Computed values

According to PET-OMAD-S (machine-learned potential), a cadmium-on-gallium substitution (next to 1 As and 3 Sb) in Ga3AsSb2 in P3m1 (on 1 of 12 sublattice sites) has a substitution energy of 0.81 eV.
At the DFT-PBE level, a germanium-on-aluminum substitution in B2 NiAl (on 1 of 16 sublattice sites) (remark: doubtful: it includes the strain energy of another functional's geometry) shows a substitution energy of 1.20 eV.
At the optB88-vdW level, a cadmium-on-aluminum substitution in ordered In0.4Ga0.4Al0.2Sb in R3m (on 1 of 4 sublattice sites) (remark: doubtful: it includes the strain energy of another functional's geometry) shows a substitution energy of 0.80 eV.
At the DFT-PBEsol level, Bi substituting for Ru in marcasite-type RuTe2 in Pnnm (1 in 8) (remark: doubtful: it includes the strain energy of another functional's geometry) shows a substitution energy of 3.26 eV.